First-principles data

crystal  space group  case  functional  remark  electron affinity [eV]
(101) Zn2SiO4 surface  I-42m  8.1 Å film  HSE12  -  3.30
Ni2PtF8  C2/m  (001) surface, 12.5 Å film  r²SCAN+rVV10  not the ground state  5.55
(010) Ba2HgPSb surface  P21/m  11.7 Å film  r²SCAN+SOC  -  2.97
(010) ScAsTe surface  Pnma  7.8 Å film  DFT-HSE06  -  4.10
RaO  Fm-3m  (110) surface, 4.0 Å film  N12-SX  -  1.04
TlCdInBr6  P312  (11-20) surface, 10.5 Å film  DFT-PBEsol  -  4.14
(100) trirutile NiTa2O6 surface  -  7.1 Å film  DFT-r2SCAN  -  5.58
(010) SnTiO3 surface  P21/m  3.7 Å film  PBEsol+U  -  2.79
(11-20) K2PbSnAs2 surface  P3m1  10.5 Å film  DFT-PBEsol  -  3.06
Rb4KF5  I4/mmm  (100) surface, 7.9 Å film  DFT-HSE06  -  0.67
(010) Bi2SSe2 surface  Pnma  8.1 Å film  HSE12  -  3.67
(010) CsPdBr3 surface  C2/m  16.1 Å film  rev-vdW-DF2  -  4.87
(010) ordered In0.5Ga0.5S surface  P21/m  7.3 Å film  DFT-PBEsol  -  3.62
(010) ordered Ga0.6Al0.4P0.2As0.8 surface  Cm  4.0 Å film  HISS+SOC  -  3.49
(010) ordered Mg0.25Cd0.75Te surface  Cm  9.2 Å film  DFT-PBEsol  -  3.68
AgInS2  Pna21  (100) surface, 10.5 Å film  HSEsol  -  4.56
(11-20) HfTeH2 surface  R3m  7.1 Å film  DFT-r2SCAN  -  3.83
(010) Na4GaI5 surface  C2/m  9.1 Å film  DFT-r2SCAN  -  2.00
PtTeSe4  P-1  sheet, 1 layer  rVV10  -  4.70
YCuSTe  P21/c  (010) surface, 3.7 Å film  DFT-HSE06  -  2.32
(100) AuAsO4 surface  I-4  9.0 Å film  HSEsol+SOC  -  5.72
(11-20) WTi2SiC4 surface  P3m1  4.8 Å film  SOGGA  -  3.84
(101) Rb2PdI6 surface  I4/m  19.0 Å film  DFT-r2SCAN  -  5.32
(100) Si4CGe3 surface  I-42m  10.5 Å film  r²SCAN+SOC  -  4.69
(001) RbSbS2 surface  P-1  11.5 Å film  TM  -  2.68
Hf2ZrS2Se4  -  neutral S_Se (next to 2 Hf and 1 Zr) in a sheet, 27-atom cell  DFT-r2SCAN  -  5.06
(100) Cs3AuGe4 surface  Pmmn  10.7 Å film  r²SCAN+D3(BJ)  -  2.00
(001) Ca4PbTe5 surface  I4/mmm  15.8 Å film  DFT-PBEsol  -  3.08
(001) Sr3In2P4 surface  Pnnm  6.4 Å film  DFT-HSE06  -  3.57
(110) VAlO3 surface  P21/m  10.4 Å film  DFT-HSE06  not the ground state  3.22
(010) CsSnFBr2 surface  P21/m  13.1 Å film  vdW-DF3-opt1  doubtful: the cells may differ in a second way, such as a distortion that only some of them made, so their differences needn't come from the stated change  2.57
(010) laurionite-type BaHOCl surface  -  11.9 Å film  DFT-r2SCAN  -  0.69